First-principles data

[LDA] PtTeSe4 [C2/m], 2D sheet, 1-layer: cleavage energy = 0.44 J m⁻²
[GGA-PBEsol] LaYPt4Ni6 [Immm]: enthalpy of mixing ΔH_mix from the P6/mmm end members YPt2Ni3 and LaPt2Ni3 = 3.727 meV per atom, ν_VRH = 0.314, polycrystalline longitudinal elastic wave velocity v_l = 4.765 km s⁻¹, S-wave velocity of the polycrystalline material = 2.481 km s⁻¹, elastic Debye temperature θ_D = 332.4 K
[r²SCAN] (10-11)-oriented BaGa3 surface [P63/mmc], film thickness 3.6 Å: CBM depth below vacuum = 3.64 eV
[GGA-PBEsol] (311)-oriented RhCo3 surface [Pm-3m], film thickness 4.3 Å: E_surf = 2.72 J m⁻²
[GGA-PBEsol] (10-10)-oriented Sc2InN surface [P63/mmc], film thickness 14.0 Å: density of states within about 0.2 eV of the Fermi energy = 0.689 states/eV per atom
[PET-MAD-S 1.6+D3(BJ) (machine-learned potential)] KNa4I5 [I4/mmm]: K_0 = 18 GPa
[r²SCAN] Sc2VIr5B2 [P4/mbm], Mn-on-Ir substitution (Mn_Ir) (4-fold site), 1 in every 20 substituted: lattice parameter along the a axis = 9.400 angstrom, cell length c = 3.009 angstrom, mean distance between the dopant and its 4 nearest neighbours = 2.143 angstrom, per-atom volume change ΔV/V_0 = -1.196 %
[GGA-PBEsol] InB4P5 [Imm2], Al-on-In substitution (Al_In), 1 in every 5 substituted (remark: doubtful: it relaxed to a cell whose proportions differ from the given one's by over 8%): density of states within about 0.4 eV of the Fermi energy = 0.086 states/eV per atom
[r²SCAN+rVV10] CdGa2SiO6 [P-3m1], neutral Cd vacancy (V_Cd), 40-atom supercell: net spin magnetisation per cell = 2 Bohr magnetons, maximum atom-resolved spin moment = 0.253 Bohr magnetons
[MACE-MPA-0+D3(BJ) (machine-learned potential)] GaAlNSb [Cc], As-on-N substitution (As_N), 1 in every 8 substituted: ΔE_sub = 0.68 eV
[GGA-PBEsol] Mn4Al4SiGe3 [I4mm]: magnetic moment = 0.55 μB per atom
[optB86b-vdW] Ba5Zn6 [P-6m2]: density of states within about 0.4 eV of the Fermi energy = 0.865 states/eV per atom